Computed values

compound & symmetry & method & result \\
\hline
SrCaY4S8 & R3m & r²SCAN + spin-orbit coupling & r2SCAN gap with the coupling 2.84 eV \\
SmCH & C2/m & r2SCAN & mean Bader basin volume (Sm) 18.2 Å³; mean Bader basin volume (C) 14.1 Å³; mean Bader basin volume (H) 10.0 Å³ \\
PtZr$_6$O & P$\bar{1}$ & r2SCAN & volume 19.4 Å³/atom \\
Ga$_2$La$_4$O$_9$ & P2$_1$/c & r2SCAN & bulk modulus 116 GPa \\
PdNa$_2$SiP$_2$ & Ibam & r2SCAN & energy of formation -0.48 eV/atom \\
SmPN$_3$ & C2/c & r2SCAN & volume 12.5 Å³/atom \\
ZrPbCs$_2$O$_4$ & Pmmn & r2SCAN & nearest neighbours (Zr–O) 1.94 Å; nearest neighbours (Pb–O) 2.18 Å; nearest neighbours (Cs–O) 3.00 Å \\
Ni$_2$VP$_2$ & P$\bar{3}$m1 & r2SCAN & permittivity at 633 nm (ε1) 0.67; permittivity at 633 nm (ε2) 18 \\